Calculated properties

ScPd2ZnGa2 in P-3m1, no. 164 by N12 => average DOS within approximately ±0.2 eV of the Fermi level 0.536 states/eV per atom
RbScIn2Cl6 in R3 by DFT-PBEsol (remark: doubtful) => CBM effective mass 2.87 mₑ
Co2Ni3Ru3 in Immm, no. 71 by hybrid DFT (HSE06) (remark: doubtful) => ΔEf 0.03 eV per atom
Mg2STe in P3m1, -3% uniaxial strain along [0001] by vdW-DF3-opt2 => mean atomic volume 27.5 Å^3/atom
B2 TiRu, +2.25% [001]/[110] shear strain by DFT (r2SCAN) => average DOS within approximately ±0.2 eV of the Fermi level 0.224 states/eV per atom, Fermi-surface average of vF 7.472 10⁵ m/s, strain-induced change in total energy 2.151 meV per atom, stress in shear 2.055 GPa
TiPtRhZn in I-4m2, no. 119 by DFT-PBEsol => average DOS within approximately ±0.2 eV of the Fermi level 0.351 states/eV per atom, Fermi-surface average of vF 5.898 10⁵ m/s, Voigt–Reuss–Hill shear modulus 87.25 GPa, VRH-averaged elastic modulus E 230.8 GPa, elastic modulus C11 286.1 GPa, elastic modulus C12 179.1 GPa
LiYPdSi in F-43m by PET-OMat-S (machine-learned potential) => ΔEf -0.70 eV per atom
SnInAsSe in P3m1, no. 156 by DFT (LDA) (remark: doubtful: it includes the strain energy of another functional's geometry) => ΔEf -0.25 eV per atom
tetragonal tungsten trioxide in P4/ncc, no. 130, (001) plane strained biaxially by +2%, remaining dimensions unchanged by DFT (r2SCAN) => largest normal-mode wavenumber at the simulation cell's Brillouin-zone center 1075 1/cm, strain-induced change in total energy 5.660 meV per atom, average of the two in-plane principal stresses (tension taken as positive) 2.598 GPa
Sc2Pd3Pt in R-3m, no. 166 by DFT-PBEsol => bulk modulus 166 GPa
K2NiSe2 in Immm, no. 71 by DFT (r2SCAN) => mean atomic volume 25.6 Å^3/atom
silicon carbide (SiC) in Imm2, no. 44, under 15 GPa by GW (G0W0 from HSE06) => theoretical energy gap 1.34 eV; vs expt.: SiC (2H, P63mc) at ambient pressure: band gap = 3.3 eV (298 K, indirect, approximate)
MgAuZn in Pm by hybrid DFT (HSE06) => mean atomic volume 16.9 Å^3/atom
iron diantimonide (FeSb2) in I4/mcm, no. 140 by DFT (LDA) => average DOS within approximately ±0.2 eV of the Fermi level 0.842 states/eV per atom, spin polarization near EF -41.85 %, highest spin magnetic moment among all atomic sites 2.306 μB
Al5As2Sb3 in R-3m, -1% biaxial strain in the (11-20) plane by DFT-PBEsol (remark: without LO-TO splitting) => highest optical phonon frequency at Γ 288 1/cm
Ni4Mg2In5Sn in P-42m by HISS => mean atomic volume 19.1 Å^3/atom